First-principles data

SevenNet-l3i5 (machine-learned potential) run on CaTl₂I₄ (C2/m, #12) (remark: without LO-TO splitting) finished: highest optical phonon frequency at Γ = 152 cm⁻¹